First-principles data

Formula; System; Method; Sr–N distance (5th nearest N among the neighbors of Sr and of its original site) [Å]; Stretching constant k(Sr–N) for the 5th nearest N among atoms neighboring Sr or its starting site [eV/Å²]
beta-silicon nitride; Si-site Sr, charge -2, Sr relaxed off the site, like an interstitial beside a vacancy; r2SCAN meta-GGA; 4.04; -0.4